Computed values

crystal	space group	case	theory	remark	result
the gas-phase ion-pair formation e⁻ + In(NH3) → In⁻ + NH3⁺ + e⁻	-	-	ωB97M-V//ωB97X-D3(BJ)	not checked against measurements; an atom's spin-orbit lowering may be too small	thermochemical reaction threshold ΔE(0 K) 10.12 eV
gaseous MoCl4Br⁻	-	triplet, anion of: bromotetrachloromolybdenum	ωB97X-D3(BJ)	-	Hirshfeld atomic charge of Mo 0.49 e; Hirshfeld q$_{min}$(Cl) -0.38 e; maximum Cl partial atomic charge (Hirshfeld) -0.24 e; Hirshfeld atomic charge of Br -0.39 e; Hirshfeld atomic spin population of molybdenum 1.64; minimum Hirshfeld spin population on any Cl atom 0.05
AlMe2Cl adsorbed on hydroxylated rutile SnO2(110), with 4.7 terminal OH and 4.7 bridging OH per nm²	-	molecular adsorption, coverage 0.78 nm⁻²	r2SCAN+rVV10	not checked against measurements; depends on the slab's thickness; at best metastable, as a reacted form is lower in r2SCAN+rVV10; a bond of the surface opens	E(adsorbate/surface) − E(surface) − ½E([AlMe2Cl]2) -1.15 eV
aqueous cleavage of the Si-Si bond of SiH-Si across the dimer of a nine-atom cage cut from Si(100) and capped with H (a cluster model of silicon) by F⁻	-	1 M etchant, 3 more waters treated explicitly, associative channel	PBE0-D3(BJ)/SMD//B3LYP-D4	this method missed its lab check; no saddle was found, so a constrained structure stands in for it	free energy of the second transition state (Si–Si bond breaking) with respect to the isolated reactants at 25 °C 74.5 kJ/mol; G$_{rel}$ of the 3rd TS (Si-O bond-forming step, T = 25 °C, zero at separated reactants) 87.6 kJ/mol
decomposition of adsorbed SiI$_{2}$N(C(CH$_{3}$)(NCH$_{3}$))(CH$_{3}$) to adsorbed SiIN(C(CH$_{3}$)(NCH$_{3}$))(CH$_{3}$) and adsorbed I over Ni-terminated δ-Ni$_{2}$Si(100) (indexed with b < a < c)	-	-	optB88-vdW//rev-vdW-DF2	not checked against measurements; an adsorbate has partly split	energy change of the surface reaction, each species adsorbed on its own -0.97 eV
substitutional nitrogen impurity (N_O) in an amorphous oxide of Ga and Zn in the atomic ratio 5:1	-	on a threefold O site with Ga neighbors at 1.86, 1.89 and 1.98 Å in the pristine host, Fermi energy at the conduction band edge, with respect to ½N$_{2}$ and ½O$_{2}$	r2SCAN	a learned potential made the glass; not checked against measurements, and a related check on crystals missed; one site in one model; may include the glass's own relaxation	E^f (q = +1) 6.18 eV; E^f (q = -1) 3.10 eV
amorphous In-Zn-O with In:Zn = 1:1	-	O atom (bonded to 2 In and 1 Zn; to 2 In and 2 Zn without the defect; 3.84 Å from the defect) at an O vacancy (charge +2; the missing O was bonded to 3 In; nearest metals In at 1.9 Å, In at 2.1 Å, In at 2.6 Å, Zn at 2.9 Å and Zn at 3.3 Å)	r2SCAN	not checked against measurements; a learned potential made the glass; without the cell's charged background, about 0.2 eV higher per unit of positive charge; with the core hole its sign may differ	initial-state oxygen 1s core-electron binding energy minus its mean value in the film without defects -0.11 eV; initial-state chemical shift of the O 1s XPS binding energy from the same atom's defect-free value -0.44 eV
alpha-AlF$_{3}$ (01$\bar{1}$2), 5-fold coordinated site	-	ligand transfer F* + BBr3 → Br* + BFBr2, which hands Br to a top Al atom (originally bonded to 5 F), simulation cell with a 1.92 nm² cross-section parallel to the surface	r2SCAN+rVV10	this method missed its lab check on barriers; a lower path may exist	reaction barrier with respect to the adsorbed reactant 0.58 eV; TS energy relative to separated reactants -0.56 eV; transition-state energy relative to the adsorbed products 0.79 eV
amorphous In-Zn-O with In:Zn = 2:1	-	O atom (bonded to 4 In; to 3 In without the defect; 3.34 Å from the defect) at interstitial H (charge -1; as H on metal; nearest metals In at 1.8 Å, In at 1.9 Å, Zn at 2.9 Å, In at 3.0 Å and Zn at 3.4 Å)	HSE06 on r2SCAN geometries	such values missed their lab check; a learned potential made the glass; usually not the lowest form at this charge	¹⁷O quadrupole coupling constant (C_Q) 2.27 MHz
hydroxylated α-Al2O3(0001), with 15.3 bridging OH per nm²	-	C atom (in CH3; bonded to 3 H, and to O of the surface) of reacted CH2 (turned into CH3 (with H from the slab, on O)), coverage 0.73 per nm²	r2SCAN on r2SCAN+rVV10 geometries	other products may be lower	ground-state q$_{Bader}$(C) 0.54 e; Bader charge on C in the core-hole state, including the charge of the hole -0.57 e; Bader electrons gained by the adsorbate upon core-hole creation (overestimates the charge transfer) 0.63
Co2Al9	P21/c	r2SCAN structure, axes a < b < c	LAK + Boltzmann transport with a constant relaxation time	the same calculation in r2SCAN missed its lab check on Hall coefficients for a constant mean free path; so anisotropic that a polycrystal's value can lie far from the mean	low-field ordinary Hall constant at 295 K, averaged over field directions (positive if hole-like) 1.75 ×10⁻¹⁰ m³/C
B3 aluminium phosphide	-	chlorine atom occupying a phosphorus lattice site, N$_{defect}$ = 1e20 cm^-3, charge state +2, free-carrier scattering omitted	r2SCAN + T-matrix and Boltzmann transport	this method missed its lab check on dopants that give free carriers; the defect's scattering is probably a little low	average rate of phonon scattering by defects at 1 THz 0.44 ns⁻¹; average rate of phonon scattering by defects at 1.5 THz 3.2 ns⁻¹; average rate of phonon scattering by defects at 2 THz 24 ns⁻¹; average rate of phonon scattering by defects at 3 THz 55 ns⁻¹; average rate of phonon scattering by defects at 4 THz 29 ns⁻¹; average rate of phonon scattering by defects at 6 THz 45 ns⁻¹
intermediate in the aqueous cleavage of the Ge-Si bond of Ge(OSiH3)(SiH3)2-SiH3 (a cluster model of SiGe under its native oxide) by HF2⁻	-	3 further explicit waters, etchant at 1 mol/L, associative path; at this point: adduct	ωB97M-V/SMD//B3LYP-D4	-	WBI of the Ge–Si bond to the leaving group 0.96; IAO charge on the central Ge atom 0.32 e; partial charge on the leaving silicon from intrinsic atomic orbital analysis 0.44 e; Wiberg bond index (WBI) for the new Ge-F bond 0.16
fourth intermediate in the aqueous cleavage of the Si-O bond of SiF3-OB(OH)3⁻ (a cluster model of borosilicate glass) by HF	-	3 further explicit waters, etchant at 1 mol/L, associative path; at this point: adduct	B3LYP-D4/C-PCM	-	internuclear distance of the scissile Si–O bond to the leaving group 1.908 angstrom
indium gallium zinc oxide	R3m	tantalum atom occupying a gallium lattice site, optimal growth conditions for doping, Ta at -3.48 eV and Ga at -0.8 eV on a chemical-potential scale where the pure elements are 0	r2SCAN with HSE06 band edges	not checked against measurements	formation energy in the +2 charge state with the Fermi level at the valence band maximum -4.21 eV; defect formation enthalpy with the Fermi energy at midgap -1.18 eV
Pca2_1 HfO$_{2}$ (100) slab in vacuum (6 cation layers)	-	polar axis [001], F-substituted surfaces, 2 O per 25 Å² on each face exchanged for 2 F apiece	r2SCAN+rVV10	the same calculation in HSE06 missed its lab check; the k-mesh can miss a band edge	bulk-referenced ionization potential (average of the two surfaces) 9.46 eV
3-hexyne adsorbed on bare RuO2(110)	-	molecular adsorption, coverage 0.85 nm⁻²	rev-vdW-DF2	the same calculation in r2SCAN+rVV10 missed its lab check	adsorption energy, defined as E(adsorbate/surface) − E(surface) − E(free adsorbate) -2.58 eV
Ba$_{3}$Ge$_{16}$Ir$_{4}$	I4/mmm	r²SCAN geometry	PBEsol	-	G/A (ballistic) across (001) 0.243 ×10¹⁵ S/m²; G/A (ballistic) across (100) 0.338 ×10¹⁵ S/m²; G/A (ballistic) across (110) 0.332 ×10¹⁵ S/m²; G/A (ballistic) across (101) 0.334 ×10¹⁵ S/m²; G/A (ballistic) across (111) 0.331 ×10¹⁵ S/m²
gas-phase reaction In(OEt) → In(OH) + C2H4	-	-	ωB97M(2)//PBE0-D3(BJ)	not checked against measurements	reaction enthalpy change, ΔH$_{rxn}$ (298 K) 53.0 kJ/mol
Mg_Si in IrSi(011) (Si termination, depth 2.7 Å)	-	lattice parameters b < a < c	rev-vdW-DF2	-	h_Mg above the clean-surface top atomic plane -2.47 angstrom; Mg off-centering distance 0.24 angstrom; shortest Mg–Ir distance 2.53 angstrom; shortest Mg–Si distance 2.84 angstrom; Bader net atomic charge Q(Mg) 1.51 e; maximal displacement magnitude among host atoms 0.39 angstrom
bond scission in adsorbed SiHBr$_{2}$ yielding SiHBr* + Br* on the Si/Ti-terminated (131) plane of the C54 polymorph of TiSi$_{2}$ (Miller indices for a < b < c)	-	-	RPBE//rev-vdW-DF2	not checked against measurements	energy change of the surface reaction, each species adsorbed on its own -0.91 eV
OH⁻-mediated Si–N bond scission in the SiCN model cluster Si(OH)$_{3}$-NHCH$_{3}$ in water	-	1 M etchant, 3 more waters treated explicitly, associative channel	ωB97M-V/SMD//B3LYP-D4	this method missed its lab check	complexation free energy at 25 °C (reactant complex minus separated reactants) -4.3 kJ/mol; Gibbs free energy of the first transition state (Si-O bond formation and H transfer) relative to the separated reactants at 25 °C 43.0 kJ/mol; ΔG of the first intermediate (adduct) vs. separated reactants at 25 °C 22.8 kJ/mol; G(TS2) − G(separated reactants) for H transfer at 25 °C 29.7 kJ/mol; relative Gibbs energy of the adduct INT2 (25 °C, separated reactants as zero) 2.4 kJ/mol; Gibbs energy ΔG at 25 °C of the third intermediate (an adduct) referenced to infinitely separated reactants -15.5 kJ/mol
BaGe$_{2}$Li$_{2}$Mg$_{2}$	R$\bar{3}$m	r²SCAN geometry	r2SCAN	its Fermi surface is small, so slight doping could change this greatly	G/A (ballistic) across (0001) 0.0238 ×10¹⁵ S/m²; G/A (ballistic) across (10$\bar{1}$0) 0.0252 ×10¹⁵ S/m²; G/A (ballistic) across (11$\bar{2}$0) 0.0252 ×10¹⁵ S/m²; G/A (ballistic) across (10$\bar{1}$1) 0.0251 ×10¹⁵ S/m²
m-phase ZrO$_{2}$ (P21/c) containing aluminum at 6.25% and tantalum at 6.25% of all cations	-	in-plane lattice fixed to the polar phase's (001) plane at 0% biaxial strain, most stable orientation of this phase, one Zr$_{28}$Al$_{2}$Ta$_{2}$O$_{64}$ special quasirandom structure	r2SCAN+rVV10	not checked against measurements	shortest lattice parameter of the pseudocubic cell 5.019 angstrom; intermediate pseudocubic lattice parameter 5.250 angstrom; maximum pseudocubic lattice parameter 5.273 angstrom
silicon	Fd$\bar{3}$m	interstitial chlorine atom at a 30° Shockley partial dislocation, Burgers vector 1/6⟨112⟩, line along ⟨110⟩, glide plane (111), core structure: glide set, with its core atoms paired along the line, one defect per 15.4 Å of line	r2SCAN	-	distance between Cl and its closest neighboring atom at the core, charge -1 2.56 angstrom; net atomic charge of Cl at the dislocation core from Löwdin population analysis, charge state -1 -0.33 e; distance of the lowest-energy site from the dislocation core centre, charge state -1 0.1 angstrom; excess Voronoi volume of its most stable site in the clean dislocation core, for charge state -1 3.2 %
InAs (F-43m) with Tl on 3.12% of the In sites (5.6×10²⁰ cm⁻³)	-	periodic array of neutral dopants, at the undoped r2SCAN+rVV10 lattice, no spin-orbit coupling	LAK on r2SCAN geometries	not checked against measurements	CB velocity ratio (doped/undoped, corrected for zone folding, at the E$_{F}$ expected for 1 e⁻ per dopant) 0.98; unfolded conduction band (CB) weight at the Fermi level for an electron density equal to the dopant density 89 %; proportion of conduction-band wavefunction weight on Tl sites at E$_{F}$ assuming one electron per dopant 6.4 %; site-projected conduction-band weight (replaced atom, before doping, at the level reached with one electron per dopant) 1.9 %
dehydrated amorphous SiO$_{2}$ with strained, exposed Si sites and 1.4 free OH/nm²	-	C atom (bonded to H, C and N; one of 2 alike) of intact adsorbed imidazole, surface concentration Γ = 0.69 nm⁻²	r2SCAN on r2SCAN+rVV10 geometries	one small patch, and a learned potential made the glass; the surface is metastable, as it has a lower form	ground-state q$_{Bader}$(C) 0.48 e; Bader charge on C in the core-hole state, including the charge of the hole -0.76 e; Bader electrons gained by the adsorbate upon core-hole creation (overestimates the charge transfer) 0.10; peak-to-peak variation of the initial-state carbon 1s shift among like atoms 0.29 eV
single Cr atom on freestanding pristine monolayer 1T-TiS$_{2}$	-	activated state for permeation through the membrane	r2SCAN+rVV10	-	distortion energy of the sheet 3.29 eV
O interstitial in amorphous In-Zn-O (In:Zn = 1:3)	-	at a site where it rests at charge 0 as a peroxide ion, with O bonded to Zn at 1.94 Å, Zn at 2.08 Å, Zn at 2.15 Å, and O bonded to Zn at 1.99 Å, Zn at 2.14 Å, Zn at 2.29 Å, Fermi level at the conduction band minimum, against ½O2	DD-PBE0	a learned potential made the glass; not checked against measurements, and a related check on crystals missed; a single hole may be bound too weakly; one site in one model; includes a lasting rearrangement of the glass; a lower form of another sort isn't counted	E^f (q = -1) 0.75 eV
TiN(111), with a full layer of NH in the places of the next N	-	bis(ethylcyclopentadienyl)ruthenium adsorbed, 0.93 nm² cell, gas at 10 Pa	transition-state theory on rev-vdW-DF2//r2SCAN+rVV10	not checked against measurements	common logarithm of the fraction of sites occupied by the intact molecule at equilibrium at 250 °C, disregarding reactions -5.8
process CH$_{3}$C(O)OOH + GeH(OH)$_{3}$ → CH$_{3}$COOH + Ge(OH)$_{4}$ in the aqueous phase	-	solutes in molecular (undissociated) form, 1 M in pure water, implicit solvation only	ωB97M-V/C-PCM//B3LYP-D4	checked against only a few measurements	Gibbs free energy of reaction at 25 °C -372.0 kJ/mol
O vacancy plus added NH near the interface between amorphous Al$_{2}$O$_{3}$ and the amorphous InGaZnO$_{4}$ beneath it	-	z = 2.4 Å into amorphous InGaZnO$_{4}$, with z = 0 at interface 1	HISS	one site in one model; not checked against measurements	binding energy (positive if bound) relative to a free NH radical, charge +1 before and after 3.77 eV; binding energy (positive if bound) relative to a free NH radical, charge 0 before and after 5.17 eV; binding energy relative to an isolated NH radical (positive if bound) with the Fermi level at the conduction band minimum of amorphous InGaZnO$_{4}$ 5.17 eV